First-principles data

WCoPt6 (space group Fmmm) by PET-OMat-S (machine-learned potential) → mean atomic volume 15 Å3/atom
orthorhombic Ga$_{2}$AlAs$_{3}$ (space group Cmc2$_{1}$, no. 36), uniaxial strain ∥ [100]: -1.5%, transverse dimensions constant by DFT (PBEsol) → energy relative to the unstrained structure 2.197 meV atom⁻¹, σ$_{uniaxial}$ (tensile > 0) -2.029 GPa